DFT results

monoclinic ZrO$_{2}$ (P2$_{1}$/c), complex of a carbon dopant on an oxygen site and a nitrogen dopant on an oxygen site (CO–NO), charge 0, spin 1/2, on the O site with 4 Zr at a mean 2.21 Å and the O site with 3 Zr at a mean 2.09 Å, about C1 symmetry, nucleus: Zr with 5 O at 2.03 to 2.46 Å, 1 C at 2.13 Å and 1 N at 2.15 Å, 2.15 Å from the atom with the most spin / HSE06 (remark: this charge is never the stable one) / C$_{Q}$(⁹¹Zr) -57.0 MHz / η$_{Q}$ 0.33 / Voronoi spin population of the atom 0.013 electrons / s-projected spin magnetization within the atom's PAW sphere -0.001 electrons / integrated d spin density inside the atomic PAW sphere 0.006 electrons / N$_{f}$↑ − N$_{f}$↓ in the atom's PAW sphere 0.001 electrons
low quartz (SiO$_{2}$), complex of a hafnium dopant on a silicon site and an oxygen self-interstitial (Hf$_{Si}$–O$_{i}$), charge +2, spin 1, about C1 symmetry, nucleus: Hf with 6 O at 1.89 to 2.62 Å, part of the defect, 3.44 Å from the atom with the most spin / DD-PBE0 on HSE06 geometries (remark: the isotropic part lacks core polarization) / Hf-177 isotropic HFCC -0.51 MHz / ¹⁷⁷Hf dipolar HFC A$_{dip}$ (A∥ = A$_{iso}$ + 2A_dip) 0.05 MHz
interstitial Cl in amorphous In-Ga-Zn oxide (In:Ga:Zn = 1:2:1), mean over sites / HSE06 + transition-state theory with r2SCAN prefactors (remark: a learned potential made the glass; not checked against measurements; a lower hop is often missed; one hop doesn't show how mobile it is) / log10 of the lowest-barrier hop rate per second, charge -1, Cl moving to another site, at 100 °C -4.9 / log10 of the lowest-barrier hop rate per second, charge -1, Cl moving to another site, at 250 °C 0.2 / log10 of the lowest-barrier hop rate per second, charge -1, Cl moving to another site, at 400 °C 2.9
TiSi$_{2}$(001) (Strukturbericht C54, clean surface), C atom (bonded to H and 2 C; one of 5 alike) of intact adsorbed aniline, coverage 0.64 per nm² / RPBE ΔSCF on r2SCAN+rVV10 geometries (remark: not checked against measurements; the thin slab distorts; the surface is metastable, as it has a lower form; a bond of the surface opens) / core-level C 1s binding-energy shift (relative to C bonded to H and 2 C in gaseous aniline, a mean over 5 such atoms, after adding the adsorbate-free surface's work function) -1.49 eV
uncovered, distorted (100) face of TaN in its cubic phase, surface Ta atom (bonded to 5 N and H, and to C of the adsorbate; 0.7 Å below the adsorbate-free surface's top heavy atom; one of 2 alike) beside intact adsorbed GaMe3, coverage 0.65 per nm² / r2SCAN+rVV10 (remark: the thin slab distorts; the surface is metastable, as it has a lower form) / d$_{min}$(Ta–N) 2.18 angstrom / longest Ta–N bond length 2.34 angstrom / tantalum–hydrogen bond length 2.24 angstrom / tantalum–carbon bond distance to the adsorbate 2.61 angstrom
Ru/o-ZrO$_{2}$/Ru stack in short circuit ((111)-oriented Pca2_1 film, (0001)-oriented metal), 6 cation planes thick, hcp Ru strained to fit the film, abrupt single-domain model, polarization counted from cubic fluorite, with 1/2 O removed and 1/2 F added for each outermost cation at its top interface / PBEsol on r2SCAN+rVV10 geometries (remark: not checked against measurements; such voltages were far off in lab checks, mostly with the wrong sign) / built-in potential V$_{bi}$ (n-type Schottky barrier at the top electrode minus that at the bottom, at D = 0) -0.13 V
diamond cubic Si, complex of a boron substitutional and a nickel interstitial (B$_{Si}$–Ni$_{i}$), charge 0, spin 1/2, about Cs symmetry, nucleus: Si with 4 Si at 2.35 to 2.37 Å, 4.68 Å from the atom with the most spin / r2SCAN on HSE06 geometries (remark: another electronic state than HSE06's) / Voronoi spin population of the atom 0.012 electrons
Ca at the Σ5 (310)[001] symmetric tilt grain boundary in fcc Cu, one solute atom per 0.81 nm² / RPBE (remark: only its sign in r2SCAN was checked against measurements) / change in Griffith work of interfacial separation per solute atom (Rice-Wang, negative if embrittling), solute at the energetically preferred site on either fracture surface -0.54 eV
cubic Ni$_{3}$Si (Pm$\bar{3}$m), bromine interstitial (Br$_{i}$), most stable site, Br takes a site of Si and pushes that atom out, Br next to 10 Ni, one Si atom moved from its own site to a site of Ni, host Ni displaced off the lattice sites, Br taken from Br2 gas / r2SCAN (remark: not checked against measurements; the small cell strains the interstitial, raising its energy) / energy of solution ΔE$_{sol}$ (ZPE not included) 7.76 eV / E$_{sol}$ (with ZPE) 7.78 eV
wurtzite AlN (P63mc), Hf on Al's site next to interstitial N, charge +1, spin 1/2, about C1 symmetry, nucleus: Al with 4 N at 1.80 to 1.86 Å, 1.8 Å from the atom with the most spin / HSE06 (remark: the isotropic part lacks core polarization) / isotropic hyperfine parameter a for ²⁷Al -6.96 MHz / b(²⁷Al) = (A$_{∥}$ − A$_{iso}$)/2 2.02 MHz
amorphous In-Ga oxide (In:Ga = 3:1), In atom (bonded to 5 O at 2.09 to 2.28 Å), defect-free, quenched sample 7 / r2SCAN (remark: such values missed their lab check, which had only other elements; a learned potential made the glass) / C_Q(¹¹⁵In) -206 MHz / asymmetry parameter η of the electric field gradient tensor 0.53
As-doped wurtzite AlN (2.08% anion substitution), stress-free, Al48N47As cell, single domain / HSE06 (remark: the same calculation in r2SCAN+rVV10 missed its lab check) / piezoelectric charge constant d33 5.4 pm/V / piezoelectric charge constant d31 -2.2 pm/V / piezoelectric charge constant d15 -2.7 pm/V / d33,f (clamped film, along c) 4.18 pm/V
gas-phase reaction MoF4 + NH3 → MoF3(NH2) + HF / ωB97M-V//PBE0-D3(BJ) (remark: not checked against measurements) / Gibbs free energy change of the reaction at 500 K and 1 bar 33 kJ/mol / Gibbs free energy change of the reaction at 700 K and 1 bar 30 kJ/mol
reaction Al(N(CH3)3)* → Al* + N(CH3)3* on Al/Cu-terminated η2-CuAl(001) (axes b < c < a) / harmonic transition-state theory on RPBE//rev-vdW-DF2 / lg(k$_{fwd}$/s⁻¹) at 200 °C 6.6 / lg(k$_{fwd}$/s⁻¹) at 300 °C 7.8 / lg(k$_{fwd}$/s⁻¹) at 400 °C 8.6 / log₁₀(k_−1/s⁻¹), reverse step, per site with θ = 1 for each reacting adsorbate, T = 300 °C 9.1
non-crystalline Ta$_{2}$O$_{5}$ with 4.7 surface OH per nm², reaction O-H* + AlCl3 → O-AlCl2* + HCl (first ligand exchange), 1.27 nm² cell / transition-state theory on HSE06-D3(BJ)//r2SCAN+rVV10 (remark: r2SCAN+rVV10 missed its lab check on barriers; a higher saddle may lie on the way; one patch of a glass that a learned potential made; other bonds change too) / log10(k/s⁻¹) from the adsorbed state at 100 °C -2.1 / log10(k/s⁻¹) from the adsorbed state at 200 °C 1.1 / log10(k/s⁻¹) from the adsorbed state at 300 °C 3.2 / log10(k/s⁻¹) from the adsorbed state at 400 °C 4.7
a Si dangling bond (backed by two O and one Si) with added Cl near the interface of SiO2 on Si(001) (model 2), 0.9 Å into the amorphous SiO2 from interface 1 / HISS (remark: one site in one model; a nearby site is lower; a lower state of another sort isn't counted; the site was built around H, so may be tight; a lower structure may be missing; not checked against measurements) / Cl binding energy at fixed charge state q = 0 (free-atom reference, positive = bound) 4.33 eV
glassy La$_{2}$O$_{3}$, reaction La-O + HBr → La-Br + H-O of one molecule with one La-O bond, at one 2.53 Å bond picked for a low transition state, with the attacked La bonded to 6 O, and the leaving O to 4 La at angles of 98°, 106° and 139° to the bond, in the product / r2SCAN+rVV10 (remark: a learned potential made the glass; other bonds change too; the molecule falls apart with no barrier; the attacked bond doesn't fully break) / La–O distance for the scissile bond (attacked to departing atom) 2.48 angstrom / d(La–Br) between the attacked atom and the Br from the molecule 3.20 angstrom / distance between the Br of the molecule and the transferred H 2.54 angstrom / distance between the leaving O and the transferred H 0.98 angstrom
bond-breaking step CH$_{3}$OH* → CH$_{2}$OH* + hydrogen adatom on molybdenum (110) with a preadsorbed (CH$_{3}$)$_{3}$CN density of 2.9 nm⁻², 1.75 nm² cell / optB88-vdW//rev-vdW-DF2 (remark: not checked against measurements) / ΔE of reaction with adsorbates at infinite separation -0.59 eV
TiN(001)/amorphous SiO$_{2}$/TiN(001) with an excess of 1.7 O atoms nm⁻², Ti atom (bonded to 5 N at 2.11 to 2.16 Å and 1 Si at 2.78 Å; 1.9 Å from the defect's centre; in the electrode's outer plane) at an O vacancy (1.9 Å into the amorphous SiO2 from the electrode's outer plane) in a stack / r2SCAN ΔSCF (remark: atoms' shifts narrowly missed their lab check; one small model of the interface) / Fermi-level-referenced Ti 2p3/2 binding energy (calibrated with one measured line) 455.39 eV / Ti 2p CLS vs. the average BE in the defect-free electrode interior 0.29 eV
β-Si$_{3}$N$_{4}$, complex of an oxygen dopant on a nitrogen site and antisite silicon on the nitrogen sublattice (ON–SiN), charge -1, spin 1/2, on the N site with 3 Si at a mean 1.74 Å and the N site with 3 Si at a mean 1.74 Å, about C1 symmetry, nucleus: Si with 3 N at 1.75 to 1.78 Å, with the most spin / PBEsol on HSE06 geometries (remark: the isotropic part lacks core polarization) / ²⁹Si Fermi contact term -971 MHz / anisotropic ²⁹Si hyperfine constant b (A∥ = a + 2b) -42.6 MHz
diamond-cubic Ge (Fd$\bar{3}$m), complex of a carbon substitutional and a nitrogen substitutional (CGe–NGe), at the measured lattice, charge -2, spin 1/2, about C1 symmetry, nucleus: N with 1 C at 1.24 Å and 1 Ge at 1.86 Å, part of the defect, 4.2 Å from the atom with the most spin / r2SCAN on HSE06 geometries (remark: probably depends on the cell's size; in a test radical the isotropic part was over 25% off the all-electron value) / ¹⁴N Fermi contact hyperfine constant 0.97 MHz / ¹⁴N anisotropic hyperfine constant b (A∥ = a + 2b) 0.02 MHz
HfO$_{2}$, O knock-on, monoclinic baddeleyite structure, axes a < b < c, β = 99°, bonded to 3 Hf, 192-atom cell at 0 K, kicked along [0.28 -0.91 -1], 45° from pointing at a bonded neighbour, on a line that passes 0.3 Å from the O atom 2.5 Å ahead, one trajectory after a recoil of 39.1 eV / HSE06 on r2SCAN geometries (remark: not checked against measurements; the pseudopotentials are a few % off in the closest collision) / max. PE over trajectory frames (perfect lattice taken as zero) 28.68 eV
In-doped polar orthorhombic HfO$_{2}$ (Pca2₁) with In on 6.25% of cation sites and charge-compensating vacancies on 1.56% of O sites, (001) film at 0% biaxial strain, one quasi-random Hf30In2O63 cell, uniform polarization reversal through the tetragonal structure / LDA (remark: not checked against measurements) / polarisation switching barrier 63.3 meV per formula unit / reaction energy of polarization switching, E$_{final}$ − E$_{initial}$, without dopant rearrangement -0.8 meV per formula unit / spontaneous polarization P$_{s}$ (half the switched charge along c) 52.7 μC/cm2
H-adsorbed Nb(110) (θ = 9.8 H/nm², initially adsorbate-free surface), 0.92 nm² cell / r2SCAN+rVV10 (remark: from a provisional projection) / average back-bond ICOHP to Nb before surface modification (bonds that stay intact, surface Nb that receives 2 added H) -2.13 eV / back-bond strength as mean ICOHP after modification, intact Nb–Nb bonds of surface Nb bonded to 2 added H -1.92 eV
O-adsorbed Au(111) (θ = 6.9 O/nm², initially adsorbate-free surface), removal of one surface atom as Au(g), 0.87 nm² cell / RPBE//r2SCAN+rVV10 (remark: not checked against measurements; a rebuilt layer, which a real surface needn't reach; an upper bound) / energy required for removal at the least strongly held site found, any ligands being taken from the surface 3.02 eV
bixbyite In$_{2}$O$_{3}$ (Ia$\bar{3}$), complex of a hafnium dopant on an indium site and an oxygen self-interstitial (Hf$_{In}$–O$_{i}$), charge -1, C1 symmetry / PBEsol at r2SCAN's lattice / O–Hf bond length at the defect (80-site supercell, single k-point) 2.012 angstrom
amorphous indium zinc oxide with an atomic In:Zn ratio of 2:1, O atom (neighbours In at 2.06 Å (which has 5 O), In at 2.08 Å (5 O), In at 2.09 Å (4 O); 2.54 Å from the defect) at an O vacancy with one H 3.3 Å away (charge -1; as H on metal; the missing O was bonded to 3 In and 1 Zn; the metals nearest to the vacant site are In at 1.8 Å, In at 1.9 Å, In at 2.0 Å, In at 3.4 Å and In at 3.5 Å) / r2SCAN ΔSCF (remark: not checked against measurements; a learned potential made the glass; metals trap two of the electrons, and in HSE06 such forms are almost never as stable as charge +1; without the cell's charged background, about 0.2 eV higher per unit of positive charge) / core-electron binding energy shift ΔCEBE of O 1s from the O mean in the defect-free film -0.82 eV
Si-O bond breaking by aqueous HF/HCl etchant in the Si(OSiH$_{3}$)(CH$_{3}$)$_{2}$-OSiH$_{3}$ cluster model of low-k carbon-doped oxide, 3 further explicit waters, etchant at 1 mol/L, its parts already together, associative path / ωB97M-V/SMD//B3LYP-D4 (remark: this method missed its lab check; in ωB97M-V/SMD it lies below a neighboring minimum, so is no barrier from that side) / Gibbs free energy change ΔG on going from the separated reactants to the second TS (Si–O scission) at 25 °C 64.3 kJ/mol
pristine Ru(0001), gain peak (mostly the antisymmetric C-H stretch of CH3 bonded to C; the higher in wavenumber of 2 such) in the infrared difference spectrum (after less before, reacting groups only, field normal to the surface, 20 cm-1 line width) of the step ZnEt2 → ZnEt* + Et*, 1.0 nm² cell / r2SCAN+rVV10 (remark: such values missed their lab check in r2SCAN+rVV10; the product may have lower forms) / harmonic frequency 3069 cm^-1
unsupported (101) nanosheet comprising 6 cationic layers of t-ZrO$_{2}$ (P42/nmc), indexed on a 3.6 × 3.6 × 5.2 Å cell, bare, doped with 1 Mg for Zr and 1 O vacancy per 45 Å² cell, dopants in the outermost cation layer / PBEsol on r2SCAN+rVV10 geometries (remark: not checked against measurements) / E$_{sol}$(Mg), rock-salt MgO consumed, monoclinic ZrO$_{2}$ released 0.149 eV per Mg / change in vacuum-level offset upon doping (face nearer the dopants minus far face) -0.24 eV
α-Al$_{2}$O$_{3}$, ruthenium dopant on an aluminum site (RuAl), charge 0, spin 1/2, about C3 symmetry, nucleus: Ru with 6 O at 2.00 to 2.03 Å, part of the defect and with the most spin / PBEsol on HSE06 geometries (remark: not checked against measurements) / quadrupolar coupling constant of ruthenium-101 213 MHz
GaN(0001) with 0.75 ML F (relative to top-layer Ga), ligand transfer F* + SiHCl(CH3)2 → Cl* + SiHF(CH3)2, which hands Cl to a top Ga atom (originally bonded to 3 N and 3 F), 1.40 nm² cell / r2SCAN+rVV10 (remark: the polar slab has an unscreened field) / q$_{TS}$(Ga) of the reacting atom (Bader) 1.83 e / q$_{TS}$(F) of the reacting atom (Bader) -0.78 e / q$_{TS}$(Si) of the reacting atom (Bader) 2.88 e / q$_{TS}$(Cl) of the reacting atom (Bader) -0.73 e